Task: estimate the r2SCAN+rVV10//rev-vdW-DF2 result for the reaction CH3CCH3* → CH3CCH2* + H* on Mo/Si-terminated tetragonal MoSi2(110) (remark: the same calculation in rev-vdW-DF2 missed its lab check).
Answer: transition-state energy relative to the adsorbed reactant 0.79 eV

Task: estimate the r2SCAN+rVV10//rev-vdW-DF2 result for the reaction HfCp2(NH)Cl2* → HfCp2Cl2* + NH* on Hf/N-terminated HfN(100) (remark: the same calculation in rev-vdW-DF2 missed its lab check; only an estimate, as no saddle converged).
Answer: transition-state energy relative to the adsorbed reactant 2.85 eV